Calculations on WNi7 (space group Fm-3m) (+2.4% uniaxial strain along [111], other dimensions held) with DFT-PBEsol (remark: doubtful) yield a net magnetization of 0.1 μ_B/atom. Calculations on Re4Fe2PdNi3 (space group P4mm) with DFT (r2SCAN) yield a calculated band gap E_g of 0.0 eV. With DFT-PBEsol, we obtain for pyrochlore Bi₂O₇Sn₂ (+1% axial strain in the [110] direction) a strong-absorption onset (α = 10 μm⁻¹) of 3.453 eV, a power reflection coefficient at 589 nm of 20.55 %, an index of refraction at 589 nm of 2.659, an extinction coefficient k at 589 nm of 0.000, an index of refraction at 193 nm of 1.633 and an extinction coefficient k at 193 nm of 1.883. Calculations on Sc6RuSe2 (space group P-62m) with hybrid DFT (HSE06) yield a calculated band gap E_g of 0.0 eV. With SCAN+rVV10, we obtain for CaEuFe4Si4 (space group Cmmm) a net magnetization of 1.0 μ_B/atom. Calculations on Al₃Fe₂Ru (space group P4/mmm) with MVS yield a net magnetization of 0.7 μ_B/atom. Calculations on CrO₄Sc (space group I4₁/amd) (treated as non-magnetic) with OFR2 yield a DOS near E_F (about ±0.4 eV) of 0.766 states/eV per atom. With SG4, we obtain for La₂O₆SnSr (space group R3̄) (with the lattice vectors of CaLa₂SnO₆) an electron band mass of 0.55 m_e. Calculations on AsAuCa (space group P6̄m2) with r²SCAN+D3(BJ) yield a DOS near E_F (about ±0.2 eV) of 0.235 states/eV per atom and an average band velocity magnitude at E_F of 4.477 10⁵ m/s. Calculations on InMg₂N (space group R3̄m) with hybrid DFT (HSE06) yield a C13 of 13.56 GPa, a C33 of 111.8 GPa, a C44 of 12.79 GPa, a Poisson's ratio ν_H in the Hill approximation of 0.274, a polycrystalline P-wave velocity of 5.088 km s⁻¹ and a S-wave velocity of the polycrystalline material of 2.839 km s⁻¹. With DFT (r2SCAN), we obtain for La4VP2Se (space group P2/m) (remark: not the ground state) an average nearest-neighbor distance at the 6-coordinate V site of 3.169 Å. With r²SCAN+rVV10, we obtain for AuGa₂LaRu (space group P4/nmm) a formation energy per atom of -0.6 eV/atom.